Computed values

When BaCa4Ge2N6 (C2/m) is calculated with r²SCAN, the net magnetic moment is 0.00 μB/atom.

We ran HSE on tungsten(IV) oxide (Fm-3m, No. 225) and found that its net magnetic moment is 0.67 μB/atom.

We ran r²SCAN on Sn3Ge (Pmn21) and found that its volume is 32.0 Å³/atom.

When the (132) surface of Mn6Co5Ge (Cmmm) is calculated with r²SCAN, the surface energy is 2.15 J/m2.